First-principles data

BEEF-vdW gives BiY3Te2 in No. 12 a density of electronic states g(E) within roughly 0.4 eV on either side of the Fermi level of 0.464 states/eV per atom.

PBEsol+SOC predicts that Sn substituting for Pt in PtIn2 in Fm-3m (25% Sn) has a density of electronic states g(E) within roughly 0.4 eV on either side of the Fermi level of 0.335 states/eV per atom.

HSE06 gives Ga2LiSc2 in No. 127 a density of electronic states g(E) within roughly 0.4 eV on either side of the Fermi level of 0.561 states/eV per atom.

PBEsol predicts that the neutral Y_Pd defect (next to 8 Pd and 4 Y) in Pd6YLa in No. 123 (32-atom cell) has a density of electronic states g(E) within roughly 0.4 eV on either side of the Fermi level of 0.230 states/eV per atom.

rVV10 gives the Al_Sn defect in Nb2ZrSnS8 in No. 156 (1 in 4) a density of electronic states g(E) within roughly 0.4 eV on either side of the Fermi level of 0.452 states/eV per atom.

v2-sregTM predicts that the Cd_Al defect (site 2 of 2) in Al3Pt12Nb in No. 123 (1 in 6) has a density of electronic states g(E) within roughly 0.4 eV on either side of the Fermi level of 0.506 states/eV per atom.

optB88-vdW predicts that the Y_Sr defect (9-fold site) in ZnAg2Sr5 in No. 69 (1 in 20) has a density of electronic states g(E) within roughly 0.4 eV on either side of the Fermi level of 0.861 states/eV per atom.

r²SCAN+SOC predicts that Al4CuPt in No. 12 has a density of electronic states g(E) within roughly 0.4 eV on either side of the Fermi level of 0.327 states/eV per atom.

r²SCAN+SOC gives a neutral Ge interstitial in La2Ni2GeAs in P-6m2 (24-atom cell) a density of electronic states g(E) within roughly 0.4 eV on either side of the Fermi level of 0.527 states/eV per atom.

HSE06 predicts that Mo2WAl in P4/mmm has a density of electronic states g(E) within roughly 0.4 eV on either side of the Fermi level of 0.560 states/eV per atom, a Hill shear modulus of 101.1 GPa, a Hill-averaged Young's modulus of 267.1 GPa, an elastic stiffness coefficient c11 of 340.7 GPa, an elastic stiffness coefficient c12 of 209.2 GPa and an elastic stiffness coefficient c13 of 178.7 GPa.

r²SCAN predicts that Zn5Ce in No. 191 has a density of electronic states g(E) within roughly 0.4 eV on either side of the Fermi level of 0.841 states/eV per atom and a max. atomic spin moment m_s of 0.948 μ_B.

PBEsol gives a neutral Sn vacancy (12-fold site) in Y2Sn3Sb in I41/amd (24-atom cell) a density of electronic states g(E) within roughly 0.4 eV on either side of the Fermi level of 0.472 states/eV per atom.